Calculated properties

MACE-MPA-0 (machine-learned potential) gives MoAg (space group Cmmm) (+2.4% uniaxial strain along [100], other dimensions held) an energy relative to the unstrained cell of 7.232 meV/atom and a uniaxial stress, positive in tension of 5.686 GPa. SevenNet-0 (machine-learned potential) predicts that monoclinic Cd4S2SeTe (space group Cm, No. 8) (-1.5% uniaxial strain parallel to [010]) has an energy relative to the unstrained cell of 0.682 meV/atom and a uniaxial stress, positive in tension of -0.500 GPa. SevenNet-l3i5 (machine-learned potential) predicts that monoclinic PtCrO2 (space group C2/m, No. 12) (-3% uniaxial strain parallel to [001]) (remark: doubtful) has an energy relative to the unstrained cell of 7.391 meV/atom and a uniaxial stress, positive in tension of -6.295 GPa. PBE predicts that monoclinic Sn3Ge2SiN8 (space group Pm, No. 6) (+0.75% uniaxial strain parallel to [100]) has an energy relative to the unstrained cell of 0.285 meV/atom and a uniaxial stress, positive in tension of 0.977 GPa.